Calculated properties

Compound	Case	Functional	Remark	Result
an O vacancy with added 2 H near the interface of Al2O3 on GaN(0001)	1.1 Å into the amorphous Al2O3 from interface 1, the Ga face, (0001), of GaN against Al2O3	HSE	one site in one model; one charge is only metastable; this method missed its lab check	energy of the +2/+1 transition level relative to the valence-band edge of GaN 3.27 eV
interstitial H atom near the interface of HfO2 with GaN(0001)	1.2 Å into the GaN from interface 1, the Ga face, (0001), of GaN against HfO2, bonded to 1 N at charge +1, bonded to 1 Ga + 1 Hf at charge -1	HSE	one site in one model; its depth differs with its charge; this method missed its lab check	energy of the +1/-1 transition level relative to the valence-band edge of GaN 2.01 eV; E_CBM(GaN) − ε(+1/-1) 1.20 eV; thermodynamic transition level ε(+1/-1) relative to the valence band maximum of amorphous HfO2 3.07 eV; E_C − E_t (+1/-1, a-HfO2) 2.48 eV
interstitial O atom near the interface of SiO2 with GaN(1-100)	depth of 0.5 Å in amorphous SiO2 from interface 1, 2 Si neighbor(s) in charge state 0, 2 Si neighbor(s) in charge state -2	HISS	one site in one model; a metastable level in HSE06; the defect moves or rebonds away from this site; not converged with the cell's size; the same calculation in HSE06 missed its lab check	energy of the -1/-2 transition level relative to the valence-band edge of GaN 2.78 eV
a Si dangling bond (backed by three N) with added SH near the interface of Si3N4 on the polar faces of GaN	1.0 Å into the amorphous Si3N4 from interface 2, the N face, (000-1), of GaN against Si3N4	HSE	one site in one model; the glass itself may hold the carrier; a lower structure may be missing; the passivant also bonds to other atoms; the passivant doesn't stay bonded at the defect; the defect moves or rebonds away from this site; this method missed its lab check	energy of the +4/+2 transition level relative to the valence-band edge of GaN 0.97 eV
H interstitial near where pseudomorphic Al0.5Ga0.5N meets the (0001) face of GaN	0.1 Å into the Al0.5Ga0.5N from interface 2, the N face, (000-1), of GaN against Al0.5Ga0.5N, bonded to 1 Ga + 1 N at charge +1, bonded to 2 Al + 1 Ga at charge -1	r²SCAN	one site in one model; one charge is only metastable; the same calculation in HSE06 missed its lab check	energy of the +1/0 transition level relative to the valence-band edge of GaN 2.93 eV